DFT results

## SnSSe in Cm
PET-OMat-S+D3(BJ) (machine-learned potential) results
volume: 24 Å³/atom

## Sr$_{3}$Ru$_{2}$O$_{5}$Br$_{2}$ in I4/mmm, biaxially strained by +1.5% in the (001) plane
PBEsol results
volume: 17 Å³/atom

## CrOCl (chromium(III) oxychloride), two-dimensional crystal
PBEsol results
hole mass (harmonic mean over directions): 0.594 m_e
largest spin moment on one atom: 2.375 μB

## titanium niobium nitride (TiNbN$_{2}$) in P$\bar{6}$m2, at 4 GPa
PBEsol results
volume: 10 Å³/atom